## K$_2$PbThTe$_4$ [P2/m]
r²SCAN+rVV10 results
per-atom electron population of the occupied Th(5f) states: 0.6
occupied Th 5f band center relative to the valence band maximum: -1.00 eV
per-atom electron population of the occupied Te(5s) states: 1.7
occupied Te 5s band center relative to the valence band maximum: -10.06 eV
per-atom electron population of the occupied Te(5p) states: 4.7
occupied Te 5p band center relative to the valence band maximum: -1.54 eV

## WFe$_2$Pt [I$\bar{4}$m2]
r2SCAN results
remark: metallic, and in good metals electrons carry most of the heat
ratio of bulk modulus to shear modulus: 2.76
compressional wave velocity: 4.82 km/s
S-wave velocity V$_S$: 2.38 km/s
average acoustic velocity: 2.67 km/s
Debye temp.: 334 K
glass limit of κ$_{lat}$: 0.94 W/mK

## Li$_4$SnSb$_2$ [R$\bar{3}$m]
r2SCAN results
electric field gradient (EFG) V$_{zz}$ at tin nuclei: -0.47 ×10²¹ V/m²
EFG asymmetry parameter η at the Sn site: 0.00
electric field gradient (EFG) V$_{zz}$ at antimony nuclei: 1.34 ×10²¹ V/m²
EFG asymmetry parameter η at the Sb site: 0.00
unsigned quadrupole coupling constant (QCC) of Sb: 17.5 MHz
max. NQR freq. (Sb): 5.26 MHz

## CaY$_2$Pd$_4$Ga$_2$ [C2/m]
r2SCAN results
worst-axis resistivity scaling figure of merit ρ$_0$ × λ: 28.9 ×10⁻¹⁶ Ω m²

## La$_2$AgSn$_3$ [Fmmm]
r2SCAN results
d$_{NN}$(Ag–Sn): 2.64 Å
d$_{NN}$(La–Sn): 3.48 Å

## Rb$_2$WSe$_4$ [Pnma]
r²SCAN+rVV10 results
incompressibility: 18 GPa

## Rb2Pd2US4 [C2/m, monoclinic]
HSE06 results
calculated E$_{gap}$: 0.08 eV

## Co$_2$PdPt$_3$ [P4/mmm]
r2SCAN results
formation enthalpy: -0.13 eV per atom